Crystal	System	Method	Remark	Result
gas-phase reaction Ga(CF3)Cl2 → GaCl2 + CF3	-	r2SCAN-D4//PBE0-D3(BJ)	not checked against measurements	bond dissociation enthalpy at 298 K 253.9 kJ/mol
gas-phase reaction SiCl3(NHMe) → SiCl3 + NHMe	-	ωB97M-V//PBE0-D3(BJ)	not checked against measurements	bond dissociation enthalpy at 298 K 437.8 kJ/mol; Gibbs energy of reaction at 298 K and 1 bar 387 kJ/mol; Gibbs energy of reaction at 500 K and 1 bar 351 kJ/mol; Gibbs energy of reaction at 700 K and 1 bar 316 kJ/mol
gas-phase reaction SnCl3(StBu) → SnCl3 + StBu	-	ωB97M-V//PBE0-D3(BJ)	not checked against measurements	bond dissociation enthalpy at 298 K 276.5 kJ/mol; Gibbs energy of reaction at 298 K and 1 bar 222 kJ/mol; Gibbs energy of reaction at 500 K and 1 bar 183 kJ/mol; Gibbs energy of reaction at 700 K and 1 bar 144 kJ/mol
the gas-phase reaction GaCl2(hmds) → GaCl2 + hmds	hmds: bis(trimethylsilyl)amido	ωB97M(2)//PBE0-D3(BJ)	not checked against measurements	bond dissociation enthalpy at 298 K 394.4 kJ/mol
gas-phase reaction Zn(mmp)2 → Zn(mmp) + mmp	mmp: 1-methoxy-2-methyl-2-propoxo	ωB97M-V//PBE0-D3(BJ)	not checked against measurements; unsure, as CCSD(T) disagrees	bond dissociation enthalpy at 298 K 402.8 kJ/mol; Gibbs energy of reaction at 298 K and 1 bar 337 kJ/mol; Gibbs energy of reaction at 500 K and 1 bar 290 kJ/mol; Gibbs energy of reaction at 700 K and 1 bar 244 kJ/mol
gas-phase reaction AlCl(OH)2 → Al(OH)2 + Cl	-	ωB97M(2)//PBE0-D3(BJ)	not checked against measurements	bond dissociation enthalpy at 298 K 493.2 kJ/mol
the gas-phase reaction AlMe2(Me-amd) → AlMe(Me-amd) + Me	Me-amd: N,N'-dimethylacetamidinato	ωB97M-V//PBE0-D3(BJ)	not checked against measurements	bond dissociation enthalpy at 298 K 370.6 kJ/mol; Gibbs energy of reaction at 298 K and 1 bar 323 kJ/mol; Gibbs energy of reaction at 500 K and 1 bar 289 kJ/mol; Gibbs energy of reaction at 700 K and 1 bar 256 kJ/mol
gas-phase reaction Sr(OH)2 → Sr(OH) + OH	-	CCSD(T)//PBE0-D3(BJ)	not checked against measurements	bond dissociation enthalpy at 298 K 435.3 kJ/mol
gas-phase reaction Si(NHtBu)(OMe)3 → Si(OMe)3 + NHtBu	-	ωB97M-V//PBE0-D3(BJ)	not checked against measurements	bond dissociation enthalpy at 298 K 468.8 kJ/mol; Gibbs energy of reaction at 298 K and 1 bar 408 kJ/mol; Gibbs energy of reaction at 500 K and 1 bar 365 kJ/mol; Gibbs energy of reaction at 700 K and 1 bar 322 kJ/mol
gas-phase reaction SiH2(NCMe) → SiH2 + MeCN	NCMe: acetonitrile	PBE0-D3(BJ)	not checked against measurements	bond dissociation enthalpy at 298 K 109.5 kJ/mol; reaction entropy at 298 K and 1 bar 129 J/(mol K)
gas-phase reaction SnMe3(vinyl) → SnMe3 + vinyl	-	ωB97M-V//PBE0-D3(BJ)	not checked against measurements	bond dissociation enthalpy at 298 K 323.7 kJ/mol; Gibbs energy of reaction at 298 K and 1 bar 273 kJ/mol; Gibbs energy of reaction at 500 K and 1 bar 238 kJ/mol; Gibbs energy of reaction at 700 K and 1 bar 203 kJ/mol
gas-phase reaction BCl2(dmp) → BCl2 + dmp	dmp: 3-dimethylaminopropyl	ωB97M(2)//PBE0-D3(BJ)	not checked against measurements	bond dissociation enthalpy at 298 K 542.8 kJ/mol
gas-phase reaction BiH2(OiPr) → BiH2 + OiPr	-	PBE0-D3(BJ)	not checked against measurements	bond dissociation enthalpy at 298 K 221.8 kJ/mol; reaction entropy at 298 K and 1 bar 163 J/(mol K)
gas-phase reaction HfCp2I2 → HfCp2I + I	-	PBE0-D3(BJ)	not checked against measurements	bond dissociation enthalpy at 298 K 301.2 kJ/mol; reaction entropy at 298 K and 1 bar 139 J/(mol K)
gas-phase reaction P(NiPr2)3 → P(NiPr2)2 + NiPr2	-	PBE0-D3(BJ)	not checked against measurements	bond dissociation enthalpy at 298 K 229.7 kJ/mol; reaction entropy at 298 K and 1 bar 248 J/(mol K)
the gas-phase reaction LaCl3(NH3) → LaCl3 + NH3	-	CCSD(T)//PBE0-D3(BJ)	not checked against measurements	bond dissociation enthalpy at 298 K 119.4 kJ/mol
gas-phase reaction SnH3(NH2) → SnH2(NH2) + H	-	PBE0-D3(BJ)	-	bond dissociation enthalpy at 298 K 290.9 kJ/mol; reaction entropy at 298 K and 1 bar 112 J/(mol K)
gas-phase reaction ZrCl3(NHiPr) → ZrCl3 + NHiPr	-	CCSD(T)//PBE0-D3(BJ)	not checked against measurements	bond dissociation enthalpy at 298 K 407.0 kJ/mol
the gas-phase reaction AsMe2Ph → AsMe2 + Ph	-	r2SCAN-D4//PBE0-D3(BJ)	not checked against measurements	bond dissociation enthalpy at 298 K 288.7 kJ/mol
gas-phase reaction Ta(NEt)(OtBu)3 → Ta(NEt)(OtBu)2 + OtBu	-	r2SCAN-D4//PBE0-D3(BJ)	not checked against measurements	bond dissociation enthalpy at 298 K 471.4 kJ/mol
gas-phase reaction P(NMe2) → P + NMe2	-	CCSD(T)//PBE0-D3(BJ)	not checked against measurements	bond dissociation enthalpy at 298 K 273.3 kJ/mol
the gas-phase reaction Ti(NMe2)3(OMe) → Ti(NMe2)3 + OMe	-	ωB97M-V//PBE0-D3(BJ)	not checked against measurements; unsure, as CCSD(T) disagrees	bond dissociation enthalpy at 298 K 418.2 kJ/mol; Gibbs energy of reaction at 298 K and 1 bar 374 kJ/mol; Gibbs energy of reaction at 500 K and 1 bar 341 kJ/mol; Gibbs energy of reaction at 700 K and 1 bar 308 kJ/mol
the gas-phase reaction SnF3(OH) → SnF2(OH) + F	-	r2SCAN-D4//PBE0-D3(BJ)	-	bond dissociation enthalpy at 298 K 443.9 kJ/mol
the gas-phase reaction Se(NEt2)2 → Se(NEt2) + NEt2	-	ωB97M(2)//PBE0-D3(BJ)	not checked against measurements	bond dissociation enthalpy at 298 K 179.9 kJ/mol